Relaxed structures from a DFT study of interstitial Co at the 90° Shockley partial in Ge (Fd-3m)

They can include metastable forms and reference structures, such as a clean host or a free molecule. Learned potentials proposed many of the starting structures, and made any amorphous part.

The defect in the dipole's cell (CoGe576, charge +3, net moment 2 μB), relaxed in r2SCAN:
577
Lattice="19.6782 -19.7375 0.0104 21.9969 19.7375 -0.0297 0 0 16.0607" pbc="T T T"
Ge 20.505 -16.857 0.018
Ge 22.789 -16.02 0.015
Ge 15.733 -13.566 0.019
Ge 22.692 -13.557 0.01
Ge 18.053 -12.74 0.016
Ge 24.973 -12.694 0.007
Ge 11.002 -10.286 0.02
Ge 18.017 -10.27 0.011
Ge 24.945 -10.248 0.003
Ge 20.339 -9.453 0.007
Ge 20.372 -6.987 0.008
Ge 27.269 -6.989 -0.006
Ge 15.73 -6.163 0.003
Ge 22.696 -6.166 0.003
Ge 29.578 -6.19 0.015
Ge 8.617 -6.144 0.011
Ge 36.354 -3.827 0.019
Ge 8.534 -3.668 0
Ge 15.834 -3.692 0.005
Ge 22.805 -3.701 0.005
Ge 29.613 -3.741 0.021
Ge 3.841 -2.88 0.023
Ge 18.205 -2.884 0.003
Ge 25.136 -2.879 -0.006
Ge 18.522 -0.429 0.011
Ge 1.14 0.412 0.034
Ge 20.854 0.411 -0.01
Ge 7.673 2.916 -0.003
Ge 21.148 2.867 0.003
Ge 14.357 3.015 0.018
Ge 23.49 3.698 0.001
Ge 37.837 3.702 -0.004
Ge 16.659 3.758 0.005
Ge 30.627 6.106 0.02
Ge 16.723 6.196 0.008
Ge 23.609 6.162 0.001
Ge 32.979 6.947 0.004
Ge 19.028 6.996 0
Ge 25.947 6.975 0.003
Ge 19.054 9.447 0.003
Ge 25.985 9.445 0
Ge 12.157 9.454 -0.013
Ge 14.46 10.245 0.023
Ge 21.358 10.27 -0.004
Ge 28.315 10.263 0.012
Ge 21.327 12.73 -0.005
Ge 28.295 12.741 -0.002
Ge 16.731 13.475 -0.009
Ge 23.631 13.558 -0.009
Ge 23.534 16.021 -0.01
Ge 18.922 16.814 -0.015
Ge 31.922 -2.964 0.146
Ge 3.502 -0.415 0.084
Ge 7.954 0.447 0.074
Ge 35.54 2.803 0.1
Ge 30.534 3.609 0.079
Ge 14.433 12.679 0.057
Ge 13.927 0.637 0.277
Ge 32.498 -0.612 0.642
Ge 11.606 0.645 1.307
Ge 34.778 -0.646 1.728
Ge 11.042 2.997 1.844
Ge 12.2 -6.085 1.946
Ge 12.237 -3.581 1.878
Ge 24.336 0.403 1.939
Ge 8.716 7.065 1.939
Ge 17.049 -16.858 2.027
Ge 19.344 -16.018 2.027
Ge 19.232 -13.557 2.021
Ge 26.122 -13.525 2
Ge 14.5 -12.796 2.022
Ge 21.535 -12.734 2.016
Ge 14.498 -10.298 2.012
Ge 21.499 -10.273 2.012
Ge 28.374 -10.249 1.982
Ge 16.837 -9.467 2.02
Ge 30.69 -9.497 2.002
Ge 9.835 -9.433 2.031
Ge 23.802 -9.441 2.012
Ge 30.679 -7.078 2.007
Ge 16.873 -6.985 2.023
Ge 23.832 -6.986 2.011
Ge 9.846 -6.925 2.015
Ge 19.217 -6.174 2.017
Ge 26.142 -6.171 2.002
Ge 5.042 -3.689 2.037
Ge 19.327 -3.704 2.022
Ge 26.236 -3.715 2.004
Ge 35.217 -3.031 2.016
Ge 21.675 -2.879 2.009
Ge 28.549 -2.914 2.04
Ge 7.364 -2.829 2.045
Ge 14.679 -2.82 1.99
Ge 28.804 -0.452 1.957
Ge 21.966 -0.422 1.992
Ge 17.491 0.417 2.042
Ge 39.384 0.415 1.994
Ge 4.265 2.887 2.017
Ge 17.716 2.876 2.018
Ge 24.639 2.859 2.003
Ge 34.127 3.534 2.032
Ge 20.036 3.697 2.012
Ge 27.021 3.65 2.005
Ge 6.512 3.767 1.982
Ge 13.272 3.892 1.999
Ge 27.12 6.131 2.002
Ge 34.154 6.058 1.997
Ge 20.148 6.157 2.01
Ge 13.298 6.298 2.013
Ge 29.479 6.933 2.048
Ge 15.609 7.027 2.015
Ge 22.466 6.987 2.007
Ge 29.504 9.435 2.019
Ge 15.612 9.456 2.027
Ge 22.506 9.452 2.008
Ge 17.909 10.264 2.011
Ge 24.825 10.276 2.005
Ge 17.876 12.709 2.015
Ge 24.803 12.745 2.003
Ge 20.164 13.542 2.003
Ge 27.123 13.579 2.005
Ge 20.066 15.997 1.999
Ge 22.345 16.841 1.995
Ge 22.03 19.306 2.005
Ge 32.967 -6.282 2.096
Ge 15.178 -0.388 2.088
Ge 4.676 0.433 2.09
Ge 31.673 2.761 2.116
Ge 32.947 -3.856 2.153
Ge 7.089 -0.357 2.199
Ge 31.1 0.349 2.398
Ge 11.743 -0.361 3.609
Ge 35.767 0.35 3.823
Ge 11.134 -2.769 3.912
Ge 38.179 -0.445 3.934
Ge 27.664 0.379 3.938
Ge 9.89 3.851 3.864
Ge 9.871 6.276 3.924
Ge 20.512 -16.852 4.034
Ge 22.794 -16.013 4.034
Ge 15.723 -13.585 4.022
Ge 22.687 -13.558 4.024
Ge 18.044 -12.753 4.023
Ge 24.977 -12.73 4.018
Ge 11.005 -10.303 4.03
Ge 18.017 -10.283 4.022
Ge 24.935 -10.283 4.015
Ge 20.338 -9.463 4.019
Ge 27.23 -9.468 3.998
Ge 13.332 -9.432 4.011
Ge 20.373 -6.997 4.019
Ge 27.231 -7.039 4.009
Ge 13.351 -6.927 3.987
Ge 29.542 -6.309 4.011
Ge 22.693 -6.17 4.016
Ge 8.687 -6.057 4.034
Ge 15.712 -6.135 4.028
Ge 29.569 -3.903 4.024
Ge 36.338 -3.779 4.046
Ge 15.789 -3.653 4.037
Ge 22.802 -3.709 4.013
Ge 8.676 -3.535 4.026
Ge 3.811 -2.889 4.034
Ge 18.182 -2.869 4.03
Ge 25.122 -2.887 4.007
Ge 3.482 -0.423 4.039
Ge 25.351 -0.428 3.984
Ge 1.157 0.421 4.016
Ge 20.871 0.409 4.035
Ge 28.15 2.812 4.039
Ge 35.48 2.818 3.989
Ge 14.291 2.904 3.984
Ge 21.158 2.867 4.019
Ge 7.622 3.017 4.016
Ge 16.603 3.704 4.019
Ge 23.501 3.694 4.009
Ge 37.803 3.683 3.989
Ge 16.699 6.159 4.022
Ge 23.621 6.164 4.01
Ge 32.99 6.925 4.016
Ge 19.009 6.972 4.015
Ge 25.963 6.981 4.006
Ge 12.16 7.067 4.016
Ge 19.043 9.426 4.015
Ge 12.151 9.487 4.021
Ge 26.004 9.461 4.008
Ge 14.466 10.241 4.039
Ge 21.346 10.261 4.014
Ge 28.34 10.298 4.018
Ge 21.316 12.722 4.011
Ge 28.343 12.794 4.008
Ge 16.722 13.513 4.024
Ge 23.618 13.549 4.007
Ge 23.513 16.009 4.002
Ge 18.907 16.839 3.998
Ge 18.501 -0.414 4.09
Ge 14.035 0.441 4.067
Ge 30.637 6.082 4.082
Ge 14.447 12.666 4.07
Ge 31.8 -3.008 4.179
Ge 30.591 3.578 4.157
Ge 8.052 0.628 4.301
Ge 31.24 -0.655 4.706
Ge 10.362 0.636 5.342
Ge 28.919 -0.645 5.746
Ge 34.894 -0.456 5.946
Ge 39.353 0.405 5.941
Ge 10.922 2.978 5.873
Ge 17.011 -16.868 6.032
Ge 19.318 -16.032 6.037
Ge 19.218 -13.568 6.035
Ge 26.121 -13.51 6.04
Ge 14.547 -12.744 6.028
Ge 21.524 -12.746 6.033
Ge 14.523 -10.265 6.015
Ge 21.487 -10.284 6.03
Ge 28.382 -10.259 6.001
Ge 16.856 -9.451 6.026
Ge 23.791 -9.461 6.022
Ge 30.684 -9.465 6.037
Ge 9.837 -9.445 6.039
Ge 16.888 -6.98 6.024
Ge 23.813 -7.009 6.025
Ge 30.677 -7.044 6.043
Ge 9.847 -6.939 6.036
Ge 19.229 -6.171 6.025
Ge 26.119 -6.207 6.016
Ge 12.194 -6.095 6.011
Ge 26.181 -3.768 6.019
Ge 5.025 -3.709 6.029
Ge 19.342 -3.707 6.026
Ge 12.224 -3.592 5.986
Ge 28.484 -3.023 6.005
Ge 21.688 -2.879 6.023
Ge 35.171 -2.927 6.025
Ge 7.328 -2.822 6.021
Ge 21.987 -0.424 6.035
Ge 24.32 0.418 6.014
Ge 4.271 2.9 6.03
Ge 17.7 2.868 6.03
Ge 24.629 2.873 6.024
Ge 13.232 3.739 6
Ge 20.029 3.688 6.021
Ge 26.998 3.686 6.023
Ge 34.303 3.663 6.028
Ge 6.524 3.79 6.045
Ge 34.225 6.14 6.016
Ge 13.266 6.185 6.009
Ge 20.145 6.153 6.022
Ge 27.108 6.156 6.023
Ge 8.732 7.044 5.959
Ge 15.573 6.984 6.029
Ge 22.467 6.977 6.017
Ge 15.594 9.426 6.044
Ge 22.505 9.443 6.018
Ge 29.498 9.453 6.031
Ge 17.898 10.236 6.02
Ge 24.825 10.264 6.016
Ge 17.875 12.682 6.014
Ge 24.798 12.733 6.011
Ge 20.156 13.547 6.014
Ge 27.115 13.562 6.013
Ge 20.064 16.009 6.008
Ge 22.348 16.846 6.009
Ge 22.041 19.316 5.983
Ge 32.978 -6.272 6.085
Ge 32.953 -3.849 6.138
Ge 14.634 -2.82 6.069
Ge 6.809 -0.385 6.131
Ge 4.508 0.431 6.07
Ge 17.319 0.422 6.099
Ge 31.98 2.798 6.138
Ge 29.46 6.965 6.054
Ge 14.894 -0.352 6.206
Ge 32.614 0.386 6.421
Ge 10.232 -0.393 7.621
Ge 27.949 0.343 7.85
Ge 10.858 -2.805 7.918
Ge 36.043 0.378 7.92
Ge 9.891 3.838 7.914
Ge 20.504 -16.856 8.044
Ge 22.788 -16.02 8.045
Ge 15.731 -13.566 8.041
Ge 22.691 -13.558 8.04
Ge 18.049 -12.74 8.044
Ge 24.972 -12.696 8.037
Ge 11.007 -10.297 8.048
Ge 18.017 -10.27 8.04
Ge 24.944 -10.25 8.034
Ge 13.343 -9.457 8.025
Ge 20.339 -9.453 8.037
Ge 27.247 -9.435 8.009
Ge 13.377 -6.968 8.002
Ge 20.372 -6.987 8.039
Ge 27.266 -6.994 8.025
Ge 15.73 -6.163 8.033
Ge 22.696 -6.166 8.033
Ge 29.574 -6.196 8.045
Ge 8.617 -6.144 8.04
Ge 36.33 -3.807 8
Ge 8.535 -3.668 8.03
Ge 15.834 -3.692 8.036
Ge 22.806 -3.701 8.036
Ge 18.206 -2.884 8.033
Ge 25.138 -2.88 8.025
Ge 18.524 -0.429 8.043
Ge 25.524 -0.434 7.959
Ge 38.345 -0.443 7.983
Ge 20.857 0.41 8.022
Ge 28.198 2.811 7.987
Ge 35.519 2.814 8.031
Ge 7.673 2.917 8.028
Ge 21.148 2.866 8.032
Ge 14.356 3.015 8.048
Ge 23.49 3.697 8.028
Ge 37.823 3.704 8.026
Ge 16.657 3.759 8.035
Ge 30.645 6.09 8.044
Ge 16.721 6.197 8.037
Ge 23.61 6.161 8.03
Ge 9.863 6.261 7.968
Ge 32.992 6.934 8.019
Ge 12.163 7.033 8.011
Ge 19.027 6.996 8.029
Ge 25.948 6.974 8.03
Ge 19.053 9.447 8.03
Ge 25.985 9.445 8.028
Ge 12.157 9.455 8.017
Ge 21.356 10.272 8.024
Ge 28.316 10.263 8.038
Ge 21.325 12.733 8.019
Ge 28.295 12.741 8.026
Ge 16.725 13.493 8.011
Ge 23.629 13.559 8.019
Ge 23.533 16.022 8.016
Ge 18.902 16.825 8.013
Ge 29.606 -3.751 8.053
Ge 3.84 -2.879 8.051
Ge 3.502 -0.414 8.112
Ge 1.139 0.412 8.057
Ge 7.955 0.448 8.104
Ge 30.607 3.588 8.065
Ge 14.459 10.247 8.052
Ge 14.434 12.681 8.082
Ge 31.916 -2.993 8.179
Ge 13.927 0.637 8.307
Ge 32.466 -0.647 8.696
Ge 11.606 0.645 9.337
Ge 34.779 -0.66 9.725
Ge 12.237 -3.581 9.908
Ge 11.041 2.997 9.874
Ge 17.051 -16.86 10.045
Ge 19.232 -13.558 10.047
Ge 26.122 -13.526 10.03
Ge 14.501 -12.796 10.046
Ge 21.535 -12.734 10.045
Ge 14.499 -10.298 10.041
Ge 21.499 -10.272 10.042
Ge 28.374 -10.249 10.013
Ge 16.837 -9.466 10.05
Ge 30.689 -9.497 10.033
Ge 23.803 -9.441 10.042
Ge 30.679 -7.078 10.038
Ge 23.832 -6.986 10.041
Ge 9.847 -6.925 10.043
Ge 19.217 -6.173 10.047
Ge 26.143 -6.17 10.033
Ge 12.2 -6.085 9.975
Ge 26.237 -3.715 10.036
Ge 35.22 -3.042 10.024
Ge 21.676 -2.879 10.04
Ge 14.679 -2.82 10.02
Ge 28.807 -0.451 9.99
Ge 21.973 -0.421 10.024
Ge 24.346 0.402 9.97
Ge 39.387 0.414 10.005
Ge 4.264 2.886 10.046
Ge 17.716 2.876 10.047
Ge 24.646 2.859 10.022
Ge 34.133 3.529 10.009
Ge 27.03 3.648 10.011
Ge 20.036 3.697 10.041
Ge 6.511 3.767 10.012
Ge 13.271 3.892 10.029
Ge 27.122 6.13 10.026
Ge 34.157 6.055 10.024
Ge 20.147 6.158 10.038
Ge 13.298 6.298 10.042
Ge 15.609 7.027 10.045
Ge 22.466 6.987 10.035
Ge 8.716 7.065 9.97
Ge 29.505 9.434 10.043
Ge 22.505 9.452 10.035
Ge 17.909 10.263 10.036
Ge 24.825 10.276 10.033
Ge 17.876 12.709 10.027
Ge 24.803 12.745 10.031
Ge 20.164 13.541 10.028
Ge 27.122 13.578 10.034
Ge 20.066 15.995 10.013
Ge 22.345 16.84 10.021
Ge 22.032 19.305 10.027
Ge 19.346 -16.018 10.053
Ge 9.836 -9.433 10.053
Ge 16.873 -6.985 10.053
Ge 32.97 -6.292 10.127
Ge 5.041 -3.689 10.065
Ge 19.328 -3.703 10.053
Ge 28.55 -2.913 10.071
Ge 7.364 -2.829 10.074
Ge 15.178 -0.388 10.119
Ge 4.677 0.433 10.118
Ge 17.491 0.417 10.071
Ge 31.679 2.759 10.145
Ge 29.48 6.932 10.059
Ge 15.612 9.456 10.055
Ge 32.953 -3.868 10.186
Ge 7.089 -0.357 10.228
Ge 31.101 0.35 10.442
Ge 11.742 -0.361 11.639
Ge 35.831 0.311 11.796
Ge 11.134 -2.769 11.942
Ge 35.514 2.797 11.925
Ge 9.889 3.85 11.895
Ge 15.726 -13.584 12.045
Ge 24.978 -12.728 12.048
Ge 24.938 -10.28 12.046
Ge 20.339 -9.463 12.049
Ge 27.233 -9.463 12.028
Ge 13.333 -9.43 12.039
Ge 20.374 -6.997 12.05
Ge 27.237 -7.032 12.04
Ge 13.351 -6.925 12.017
Ge 29.549 -6.296 12.042
Ge 22.694 -6.169 12.046
Ge 36.364 -3.804 12.034
Ge 22.802 -3.708 12.045
Ge 25.124 -2.886 12.038
Ge 38.226 -0.465 11.963
Ge 25.36 -0.429 12.019
Ge 1.16 0.421 12.039
Ge 27.678 0.376 11.977
Ge 14.292 2.904 12.014
Ge 21.161 2.868 12.045
Ge 7.622 3.016 12.046
Ge 16.604 3.704 12.049
Ge 23.505 3.694 12.032
Ge 37.827 3.682 12.019
Ge 23.621 6.164 12.038
Ge 9.87 6.274 11.954
Ge 32.979 6.935 12.028
Ge 19.009 6.973 12.044
Ge 25.962 6.98 12.031
Ge 12.16 7.065 12.047
Ge 19.043 9.428 12.042
Ge 26.004 9.461 12.035
Ge 21.347 10.259 12.042
Ge 28.34 10.297 12.043
Ge 21.317 12.719 12.037
Ge 28.342 12.793 12.036
Ge 16.729 13.49 12.047
Ge 23.619 13.547 12.036
Ge 23.514 16.008 12.029
Ge 18.929 16.822 12.027
Ge 20.513 -16.853 12.062
Ge 22.795 -16.012 12.064
Ge 22.688 -13.557 12.054
Ge 18.048 -12.754 12.052
Ge 11.002 -10.293 12.057
Ge 18.017 -10.283 12.052
Ge 8.686 -6.057 12.062
Ge 15.712 -6.134 12.058
Ge 29.58 -3.886 12.058
Ge 15.789 -3.652 12.067
Ge 8.676 -3.535 12.055
Ge 3.812 -2.89 12.062
Ge 18.182 -2.868 12.061
Ge 3.485 -0.424 12.067
Ge 18.501 -0.413 12.119
Ge 14.035 0.441 12.097
Ge 20.872 0.409 12.064
Ge 28.123 2.815 12.058
Ge 30.539 3.601 12.15
Ge 30.623 6.099 12.106
Ge 16.699 6.16 12.052
Ge 12.151 9.485 12.051
Ge 14.467 10.234 12.071
Ge 14.449 12.657 12.1
Ge 31.814 -2.985 12.204
Ge 8.051 0.628 12.331
Ge 31.297 -0.618 12.753
Ge 10.361 0.635 13.373
Ge 28.955 -0.623 13.792
Ge 34.96 -0.646 13.946
Ge 10.922 2.977 13.903
Ge 14.525 -10.256 14.046
Ge 28.38 -10.261 14.032
Ge 26.124 -6.199 14.047
Ge 12.193 -6.093 14.041
Ge 26.191 -3.758 14.05
Ge 12.223 -3.591 14.017
Ge 28.495 -3.003 14.037
Ge 24.317 0.419 14.043
Ge 39.376 0.403 13.968
Co 35.094 1.657 14.016
Ge 13.232 3.737 14.03
Ge 20.032 3.689 14.05
Ge 13.266 6.183 14.039
Ge 34.233 6.216 14.045
Ge 8.731 7.043 13.989
Ge 22.468 6.977 14.047
Ge 22.505 9.442 14.048
Ge 24.826 10.262 14.046
Ge 17.88 12.677 14.047
Ge 24.798 12.731 14.042
Ge 20.163 13.535 14.045
Ge 27.115 13.56 14.043
Ge 20.076 15.994 14.04
Ge 22.355 16.842 14.039
Ge 22.058 19.313 14.013
Ge 17.021 -16.874 14.064
Ge 19.325 -16.031 14.069
Ge 19.22 -13.568 14.066
Ge 26.12 -13.511 14.07
Ge 14.574 -12.736 14.059
Ge 21.526 -12.744 14.063
Ge 21.489 -10.282 14.061
Ge 23.794 -9.457 14.052
Ge 30.682 -9.471 14.067
Ge 9.834 -9.441 14.069
Ge 16.859 -9.448 14.057
Ge 16.889 -6.977 14.054
Ge 23.817 -7.005 14.055
Ge 30.672 -7.05 14.073
Ge 9.845 -6.936 14.066
Ge 32.975 -6.291 14.116
Ge 19.23 -6.171 14.055
Ge 5.024 -3.71 14.06
Ge 19.342 -3.706 14.056
Ge 35.19 -3.09 14.06
Ge 21.687 -2.878 14.053
Ge 7.327 -2.824 14.052
Ge 14.634 -2.819 14.099
Ge 21.985 -0.423 14.065
Ge 4.506 0.43 14.101
Ge 17.319 0.423 14.128
Ge 4.27 2.899 14.061
Ge 17.703 2.869 14.06
Ge 24.622 2.874 14.053
Ge 26.986 3.689 14.052
Ge 6.523 3.789 14.075
Ge 34.132 3.764 14.097
Ge 20.145 6.154 14.052
Ge 27.1 6.159 14.053
Ge 15.574 6.981 14.06
Ge 29.45 6.973 14.084
Ge 15.596 9.422 14.076
Ge 29.494 9.459 14.061
Ge 17.9 10.232 14.051
Ge 32.92 -3.869 14.17
Ge 6.808 -0.385 14.161
Ge 14.894 -0.351 14.236
Ge 31.84 2.87 14.177
Ge 32.69 0.501 14.444
Ge 10.231 -0.393 15.652
Ge 10.858 -2.805 15.949
Ge 27.939 0.345 15.885
Ge 9.891 3.838 15.944
Ge 27.248 -9.432 16.039
Ge 13.377 -6.967 16.032
Ge 38.392 -0.456 16.012
Ge 25.516 -0.433 15.989
Ge 36.097 0.351 16.006
Ge 28.153 2.814 16.035
Ge 9.863 6.26 15.998
Ge 12.164 7.032 16.041
Ge 13.342 -9.455 16.057
